DFT results

Crystal, Symmetry, Case, Theory, Remark, Result
cubic Hf1 Pt1 Ru4, F-43m, lattice fixed to that of HfCo4Pt, PBEsol, -, density of states within about 0.2 eV of the Fermi level 1.116 states/eV per atom
orthorhombic O3 Sr1 Zn2, Cmmm, -, HSE06, -, volume 14 Å³/atom
NiAl3, Pmmm, -, HISS, doubtful, mean Fermi velocity 8.974 10⁵ m/s
triclinic As2 Ga5 In1 N4, P1, -, PET-OMat-S (machine-learned potential), -, bulk modulus 106 GPa
La3SnO, Pm-3m, -, r2SCAN, -, volume 26 Å³/atom
monoclinic Ge5 S1 Te4, C2/m, -, optPBE-vdW, doubtful, hole mass (harmonic mean over directions) 0.034 m_e
tetragonal As1 Bi1 K2 Mg2, P4mm, -, HSE06, -, energy of formation -0.7 eV/atom
tetragonal Ag2 Mg1 S4 Si1, I-42m, -, PET-OMAD-S (machine-learned potential), -, shear modulus (Hill average) 18.00 GPa; Young's modulus (Hill average) 49.40 GPa; elastic constant C11 80.57 GPa; elastic constant C12 56.18 GPa; elastic constant C13 56.67 GPa; elastic constant C33 79.35 GPa
Mg2In2O5, R3m, +3% uniaxial strain along [0001], DD-r2SCANH, -, computed band gap 4.1 eV
rutile RuO2, -, (110) plane strained biaxially by +3%, HISS, -, density of states within about 0.2 eV of the Fermi level 0.105 states/eV per atom
FeB-type TiSi, Pnma, +0.8% biaxial strain in the (100) plane, v2-sregTM, -, density of states within about 0.2 eV of the Fermi level 0.297 states/eV per atom
tetragonal Fe3 Mn5 N2, I4/mmm, -, MS-B86bl, -, density of states within about 0.4 eV of the Fermi level 0.602 states/eV per atom; spin polarisation near the Fermi level -11.62 %; largest spin moment on one atom 3.169 μB; energy of mixing from Mn4N and Fe4N in the Pm-3m structure -70.57 meV/atom
tetragonal Ba4 C2 Cu1 Na1 O10, I-42m, -, r2SCAN, -, lattice constant a 5.826 Å; lattice constant c 15.42 Å; density 5.201 g/cm³; mean distance to the nearest neighbour 1.815 Å; shortest distance from O to its first shell of neighbours 1.284 Å; longest distance from O to its first shell of neighbours 1.837 Å
orthorhombic Mo2 N4 Ta1 W1, Amm2, -, PBEsol, -, volume 10 Å³/atom
FrAgCu2Se2, C2/m, +2% biaxial strain in the (010) plane, r2SCAN, -, longest distance from Se to its first shell of neighbours 2.544 Å
tetragonal Pd4 Ru2 Sc3 Zr3, I4/mmm, "(110) biaxial strain, ε_∥ = +1.6%, ε_⊥ = 0", r2SCAN+SOC, -, computed band gap 0.0 eV
CsCl-type RhIn, Pm-3m, (110) plane strained biaxially by +0.8%, PET-OMat-S (machine-learned potential), -, "energy relative to the unstrained cell 1.407 meV/atom; mean in-plane stress, positive in tension 1.628 GPa"
orthorhombic Co1 Fe1 N1 Ni1 Zn1, Pmmm, -, r2SCAN+rVV10, -, volume 11 Å³/atom
monoclinic O1 S3 Si2, C2, -, evGW@r2SCAN, -, computed band gap 5.8 eV
cubic Ge1 In1 Sb1, P2_13, -, PET-OMAD-S (machine-learned potential), -, lowest optical phonon at the zone centre (negative if imaginary) -33.51 cm⁻¹
Rb2Na2SeTe, P4mm, -, HSE06, -, density 3.405 g/cm³; mean distance to the nearest neighbour 3.212 Å; lattice constant a 5.028 Å; lattice constant c 8.167 Å; mean distance from the Rb site to its 9 nearest neighbours 3.745 Å
hexagonal Cu2 In1 Sn3, P-6m2, lattice fixed to that of Ag3Cu2In, HSE06, -, computed band gap 0.0 eV
cubic Ir7 Ta1, Fm-3m, -, r2SCAN, -, energy of formation -0.3 eV/atom
monoclinic Cd1 Mg1 Se2, Cm, -, r2SCAN, -, static permittivity 8